First-principles data

terbium metal [R-3m]
functional: DFT-r2SCAN
plasma frequency: 3.07 eV
rms Fermi velocity: 3.72 ×10⁵ m/s
resistivity times mean free path: 20.6 ×10⁻¹⁶ Ω m²
lowest plasma frequency: 2.09 eV
highest plasma frequency: 3.45 eV
resistivity times mean free path along best axis: 17.0 ×10⁻¹⁶ Ω m²